Simulation summary

Calculations on an H interstitial in amorphous In-Ga-Sn-Zn-O with atomic ratio In:Ga:Sn:Zn = 2:1:1:2 (independent structural model 3 with 145 atoms) with HSE06 + transition-state theory with r²SCAN prefactors (remark: a learned potential made the glass; the activation energy is too high, to judge by measurements on In-Ga-Zn oxides) yield a log10 of the defect's diffusivity in cm²/s (charge +1, at 100 °C) of -14.8, a log10 of the defect's diffusivity in cm²/s (charge +1, at 200 °C) of -12.0, a log10 of the defect's diffusivity in cm²/s (charge +1, at 300 °C) of -10.2 and a log10 of the defect's diffusivity in cm²/s (charge +1, at 400 °C) of -8.9. Calculations on H at an interstitial site in amorphous In-Ge oxide (In:Ge = 5:1 at. ratio) (independent structural model 6 with 155 atoms) with HISS + transition-state theory with r²SCAN prefactors (remark: a learned potential made the glass; the activation energy is too high, to judge by measurements on In-Ga-Zn oxides) yield a log10 of the defect's diffusivity in cm²/s (charge +1, at 100 °C) of -17.4, a log10 of the defect's diffusivity in cm²/s (charge +1, at 200 °C) of -13.8, a log10 of the defect's diffusivity in cm²/s (charge +1, at 300 °C) of -11.4 and a log10 of the defect's diffusivity in cm²/s (charge +1, at 400 °C) of -9.8. With HSE06 (relaxed in HSE06) + transition-state theory with r²SCAN prefactors, we obtain for H at an interstitial site in amorphous Sn-Zn oxide (Sn:Zn = 1:1 at. ratio) (independent structural model 6 with 155 atoms) (remark: a learned potential made the glass; the activation energy is too high, to judge by measurements on In-Ga-Zn oxides) a log10 of the defect's diffusivity in cm²/s (charge +1, at 100 °C) of -16.5, a log10 of the defect's diffusivity in cm²/s (charge +1, at 200 °C) of -13.2, a log10 of the defect's diffusivity in cm²/s (charge +1, at 300 °C) of -11.1 and a log10 of the defect's diffusivity in cm²/s (charge +1, at 400 °C) of -9.7. Calculations on H interstitial in low-density amorphous InGaZnO<sub>4</sub> (4.75 g/cm³) (independent structural model 7 with 168 atoms) with DD-PBE0 + transition-state theory with r²SCAN prefactors (remark: a learned potential made the glass; the activation energy is too high, to judge by measurements) yield a log10 of the defect's diffusivity in cm²/s (at 100 °C, Fermi level at the conduction band minimum, with trapping at charge -1) of -34.2, a log10 of the defect's diffusivity in cm²/s (at 200 °C, Fermi level at the conduction band minimum, with trapping at charge -1) of -27.4, a log10 of the defect's diffusivity in cm²/s (at 300 °C, Fermi level at the conduction band minimum, with trapping at charge -1) of -22.9 and a log10 of the defect's diffusivity in cm²/s (at 400 °C, Fermi level at the conduction band minimum, with trapping at charge -1) of -19.8. With HSE06 + transition-state theory with r²SCAN prefactors, we obtain for an O vacancy in amorphous In-Ga-Zn oxide (In:Ga:Zn = 3:2:1) (mean over samples) (remark: a learned potential made the glass; not checked against measurements) a log10 of the defect's diffusivity in cm²/s (charge +2, at 100 °C) of -19.8. Calculations on H at an interstitial site in amorphous Sn-Zn oxide (Sn:Zn = 1:2 at. ratio) (independent structural model 4 with 154 atoms) with r²SCAN + transition-state theory (remark: a learned potential made the glass; the activation energy is too high, to judge by measurements on In-Ga-Zn oxides) yield a log10 of the defect's diffusivity in cm²/s (charge +1, at 100 °C) of -15.8, a log10 of the defect's diffusivity in cm²/s (charge +1, at 200 °C) of -12.9, a log10 of the defect's diffusivity in cm²/s (charge +1, at 300 °C) of -11.0 and a log10 of the defect's diffusivity in cm²/s (charge +1, at 400 °C) of -9.7. Calculations on H_i in amorphous Ga<sub>2</sub>O<sub>3</sub> (independent structural model 6 with 180 atoms) with HSE06 + transition-state theory with r²SCAN prefactors (remark: a learned potential made the glass; the activation energy is too high, to judge by measurements) yield a log10 of the defect's diffusivity in cm²/s (charge +1, at 300 °C) of -15.4. With r²SCAN + transition-state theory, we obtain for H at an interstitial site in amorphous In-Mg oxide (In:Mg = 5:1 at. ratio) (independent structural model 2 with 145 atoms) (remark: a learned potential made the glass; the activation energy is too high, to judge by measurements on In-Ga-Zn oxides) a log10 of the defect's diffusivity in cm²/s (charge +1, at 100 °C) of -20.8, a log10 of the defect's diffusivity in cm²/s (charge +1, at 200 °C) of -16.6, a log10 of the defect's diffusivity in cm²/s (charge +1, at 300 °C) of -13.9 and a log10 of the defect's diffusivity in cm²/s (charge +1, at 400 °C) of -11.9. Calculations on H at an interstitial site in amorphous In-W oxide (In:W = 5:1 at. ratio) (independent structural model 2 with 165 atoms) with HSE06 + transition-state theory with r²SCAN prefactors (remark: a learned potential made the glass; the activation energy is too high, to judge by measurements on In-Ga-Zn oxides) yield a log10 of the defect's diffusivity in cm²/s (at 100 °C, Fermi level at the conduction band minimum, with trapping at charge -1) of -23.5, a log10 of the defect's diffusivity in cm²/s (at 200 °C, Fermi level at the conduction band minimum, with trapping at charge -1) of -18.8, a log10 of the defect's diffusivity in cm²/s (at 300 °C, Fermi level at the conduction band minimum, with trapping at charge -1) of -15.7 and a log10 of the defect's diffusivity in cm²/s (at 400 °C, Fermi level at the conduction band minimum, with trapping at charge -1) of -13.5. With r²SCAN + transition-state theory, we obtain for H at an interstitial site in amorphous In-Ga oxide (In:Ga = 1:5 at. ratio) (independent structural model 2 with 180 atoms) (remark: a learned potential made the glass; the activation energy is too high, to judge by measurements) a log10 of the defect's diffusivity in cm²/s (at 100 °C, Fermi level at the conduction band minimum, with trapping at charge -1) of -19.1, a log10 of the defect's diffusivity in cm²/s (at 200 °C, Fermi level at the conduction band minimum, with trapping at charge -1) of -15.4, a log10 of the defect's diffusivity in cm²/s (at 300 °C, Fermi level at the conduction band minimum, with trapping at charge -1) of -13.0 and a log10 of the defect's diffusivity in cm²/s (at 400 °C, Fermi level at the conduction band minimum, with trapping at charge -1) of -11.4. Calculations on interstitial H in amorphous In-Sn-Zn-O with an In:Sn:Zn atomic ratio of 3:1:2 (independent structural model 6 with 145 atoms) with HSE06 + transition-state theory with r²SCAN prefactors (remark: a learned potential made the glass; the activation energy is too high, to judge by measurements on In-Ga-Zn oxides) yield a log10 of the defect's diffusivity in cm²/s (charge +1, at 100 °C) of -16.3, a log10 of the defect's diffusivity in cm²/s (charge +1, at 200 °C) of -13.1, a log10 of the defect's diffusivity in cm²/s (charge +1, at 300 °C) of -11.1 and a log10 of the defect's diffusivity in cm²/s (charge +1, at 400 °C) of -9.6. Calculations on interstitial H in amorphous In2O3 (in cells of 150 atoms) (independent structural model 3 with 150 atoms) with HSE06 (relaxed in HSE06) + transition-state theory with r²SCAN prefactors (remark: a learned potential made the glass; the activation energy is too high, to judge by measurements on In-Ga-Zn oxides) yield a log10 of the defect's diffusivity in cm²/s (charge +1, at 100 °C) of -17.5, a log10 of the defect's diffusivity in cm²/s (charge +1, at 200 °C) of -14.2, a log10 of the defect's diffusivity in cm²/s (charge +1, at 300 °C) of -12.2 and a log10 of the defect's diffusivity in cm²/s (charge +1, at 400 °C) of -10.7.